Calculated properties

With PW91, we obtain for intermetallic RhCo (R$\bar{3}$m) (uniaxially strained by +2% along [1$\bar{1}$00]) a density of states within about 0.2 eV of the Fermi level of 1.468 states/eV per atom, a mean Fermi velocity of 3.618 10⁵ m/s, a spin polarisation near the Fermi level of -24.78 % and a largest spin moment on one atom of 1.790 μB.